Computed values

[DFT-HSE06] monoclinic Ag₃Al in No. 15: density of states within about 0.4 eV of the Fermi level = 0.250 states/eV per atom
[DFT-r2SCAN] rhombohedral Co₄NiCu in No. 146, neutral Ni-on-Co antisite (next to 8 Co, 2 Cu and 2 Ni), 24-atom supercell: density of states within about 0.4 eV of the Fermi level = 0.828 states/eV per atom, spin polarisation near the Fermi level = -69.67 %, net spin moment of the cell = 31.37 μB, largest spin moment on one atom = 1.960 μB
[DFT-r2SCAN] orthorhombic Si₄CGe₃ in No. 25: density of states within about 0.4 eV of the Fermi level = 0.062 states/eV per atom
[WC] tetragonal WMoGeSi₃ in No. 99, In incorporated on the Si sublattice (next to 1 Ge, 4 Mo, 4 Si and 1 W), doped with 16.7% indium and biaxially strained by +0.75% in the (001) plane: density of states within about 0.4 eV of the Fermi level = 0.274 states/eV per atom
[HISS] Ti2W2C3 in R3m, neutral C vacancy (next to 6 W), 28-atom cell (remark: doubtful: the average over energy may be far from the value at the Fermi level itself, and can even change the other way): density of states within about 0.4 eV of the Fermi level = 0.284 states/eV per atom
[HSE12s] tetragonal NbVMo₆ in No. 123, Ti incorporated on the Nb sublattice, 1 out of 4: density of states within about 0.4 eV of the Fermi level = 0.446 states/eV per atom
[DFT (LDA)] orthorhombic NbW₃S₂Se₆ in No. 44, neutral missing Se atom (site 1 of 3), 24-atom supercell: density of states within about 0.4 eV of the Fermi level = 0.215 states/eV per atom
[BEEF-vdW] tetragonal YSc₂Pt₉ in No. 123, Mn incorporated on the Sc sublattice, 1 out of 4: density of states within about 0.4 eV of the Fermi level = 0.713 states/eV per atom, spin polarisation near the Fermi level = 6.64 %, net spin moment of the cell = 4.476 μB, largest spin moment on one atom = 3.949 μB